Calculated properties

When Mg3Y2Zr (space group P4/mmm) is calculated with DFT (r2SCAN) (remark: doubtful), the basal-plane ρe-ph at 300 K is 85.32 μΩ-cm, the phonon contribution to the c-axis resistivity at 300 K is 104.0 μΩ-cm, the electron-phonon mass enhancement parameter λ is 0.317 and the electron mean free path λ (300 K) is 3.223 nm.